Calculated properties

Formula; Symmetry; System; Method; Remark; Result
hydroxylated α-Al2O3(0001), with 15.3 bridging OH per nm²; -; "band of the O-H stretch of weakly hydrogen-bonded OH bonded to two Al (the lower in wavenumber of 2 such; one mode per cell) at the reacting site before the step O-SiMe3* + Al2Me6 → O-Al2Me5* + SiMe4 (earlier: SiMe3(NMe2) binds at O-H and loses NMe2 as HNMe2), 1.4 nm² cell"; rev-vdW-DF2; -; mean length of the stretching bonds 0.968 Å
monoclinic HfO2(-111), initially bare, with O replaced by S at 5.3 per nm²; -; recoil ejection of HfS3 from the surface, kick along the outward normal to the group HfS3 as a whole with ligands that it shared with its neighbours, which has 3 Hf-O and 5 S-Hf bonds to the surface and whose Hf lies 1.44 Å below the highest atom, 1.31 nm² cell at 0 K, one trajectory after a recoil of 17.5 eV; r2SCAN molecular dynamics; -; "gain in potential energy (at 176.72 fs) 13.73 eV; gain in potential energy (at 194.71 fs) 13.05 eV; gain in potential energy (at 223.99 fs) 12.44 eV; gain in potential energy (at 271.9 fs) 13.15 eV"
amorphous ternary oxide containing indium and gallium in a mole ratio of 2 to 1; -; "In atom (bonded to 5 O; 3.21 Å from the defect) at an O vacancy holding two H (charge +2; as one H on metal and a hydroxyl; the missing O was bonded to 1 In and 2 Ga; nearest metals Ga at 1.8 Å, Ga at 2.0 Å, In at 2.6 Å, In at 3.3 Å and In at 3.3 Å)"; LAK on r2SCAN geometries; "such values missed their lab check, which had only other elements; a learned potential made the glass; includes a lasting rearrangement of the glass"; quadrupole coupling C_Q of ¹¹⁵In 149 MHz
quartz (SiO2); P3221, No. 154; complex of germanium incorporated on the silicon sublattice and the potassium interstitial (Ge_Si–K_i), charge 0, spin 1/2, about C1 symmetry, nucleus: Ge with 4 O at 1.83 to 1.90 Å, part of the defect and with the most spin; PBEsol on HSE06 geometries; this charge is never the stable one; "quadrupole coupling eQVzz/h of ⁷³Ge -36.5 MHz; net spin on the atom (in its Voronoi cell) 0.462 electrons"
Mo on Al's site near the interface of amorphous Al2O3 on monolayer MoS2; -; 2.3 Å into the amorphous Al2O3 from interface 1, at a site bonded to 4 O, Fermi level at the VBM of monolayer MoS2, against bcc Mo and fcc Al; HSE06+D3(BJ); "one site in one model; a hybrid's energy for a metal is a doubtful reference; not checked against measurements"; "formation energy (charge +1) 3.20 eV; formation energy (charge 0) 5.70 eV"
4H-SiC; P63mc; B on C's site next to a vacancy of Si, on the hexagonal site of Si and the quasi-cubic site of C, net spin 0 μB at charge +3 and 1 μB at charge +2; r²SCAN; "it has rearranged away from the named sites; the spin is unsure; may be a broken-symmetry spin state; one charge is never the lowest (negative U); such energies were too low in their lab check"; "vertical emission energy if radiative (electron capture at charge +3) 2.07 eV; vertical photoionization energy (hole release from charge +3) 0.53 eV"
a-InGaZnO4 (low density, 5.24 g/cc); -; "O vacancy with one H 3.9 Å away (charge 0; as H on metal; the missing O was bonded to 1 In, 2 Ga and 1 Zn; the metals nearest to the vacant site are In at 2.0 Å, Zn at 2.3 Å, Zn at 2.4 Å, In at 2.6 Å and Zn at 3.5 Å)"; r²SCAN; "not checked against measurements; a learned potential made the glass; it may ionize in a larger cell; this form is never the stable one in HSE06"; "standard deviation of the whole ESR pattern from In, Ga and H hyperfine splittings 337.0 mT; standard deviation of the whole ESR pattern from In, Ga and H hyperfine splittings (without the nucleus that adds most) 64.8 mT; participation ratio of the spin (as a share of a cell of about 170 atoms) 0.063"
amorphous InGaZnO_x (In/Ga/Zn molar ratio 1/4/1); -; "O atom (bonded to 3 Ga; 3.33 Å from the defect) at interstitial H (charge -1; as H on metal; nearest metals Ga at 1.6 Å, Ga at 1.8 Å, Zn at 2.8 Å, Ga at 3.1 Å and In at 3.2 Å)"; HSE06 on r2SCAN geometries; "such values missed their lab check; a learned potential made the glass; usually not the lowest form at this charge"; quadrupole coupling C_Q of ¹⁷O 5.28 MHz
Si vacancy near the interface of a SiO2 layer on 4H-SiC(11-20); -; 0.7 Å into the 4H-SiC from interface 1, at a site bonded to 3 C + 1 O; TASK; "one site in one model; the defect moves or rebonds away from this site; includes a wider rearrangement of the stack; its rebonding leaves an atom further out short of a bond; the same calculation in HSE06 missed its lab check"; "transition level above valence band of 4H-SiC (+1/-1) 2.91 eV; transition level above valence band of 4H-SiC (-1/-3) 2.38 eV"
MgF2(110); -; ligand transfer F* + SnCl4 → Cl* + SnFCl3, which hands Cl to a top Mg atom (originally bonded to 5 F), 1.58 nm² cell; r2SCAN+rVV10; the saddle may be that of another motion; "Cl-Mg distance at the transition state (a bond that the reaction forms) 2.49 Å; Sn-F distance at the transition state (a bond that the reaction forms) 2.08 Å; Sn-Cl distance at the transition state (a bond that the reaction breaks) 3.74 Å; lower bound on the transition state's imaginary frequency 36 cm-1"
diamond-cubic Ge; Fd-3m; Ta on Ge's site, charge +1, Ta relaxed off the site, like an interstitial beside a vacancy; r²SCAN; -; "distance from Ta to Ge (the 5th to 6th nearest Ge among the neighbors of Ta and of its starting site) 2.67 Å; stretching force constant between Ta and Ge (the 5th to 6th nearest Ge among the neighbors of Ta and of its starting site) 5.0 eV/Å²; distance from Ta to Ge (the 7th to 8th nearest Ge among the neighbors of Ta and of its starting site) 3.06 Å; stretching force constant between Ta and Ge (the 7th to 8th nearest Ge among the neighbors of Ta and of its starting site) 1.4 eV/Å²; distance from Ta to Ge (the 9th nearest Ge among the neighbors of Ta and of its starting site) 3.09 Å; stretching force constant between Ta and Ge (the 9th nearest Ge among the neighbors of Ta and of its starting site) 1.2 eV/Å²"
reaction Rh(EtCp)(cod)* → Rh(EtCp)* + cod* on Rh(111) precovered with 5.7 CO per nm²; -; 1.57 nm² cell, cod: 1,5-cyclooctadiene; r2SCAN+rVV10//rev-vdW-DF2; "the same calculation in rev-vdW-DF2 missed its lab check on clean surfaces' barriers; the barrier may be too high, as the path starts above the reactants' lowest state; DFT didn't follow the whole path; the slab's lower magnetic state isn't used"; activation barrier from the adsorbed reactant 2.04 eV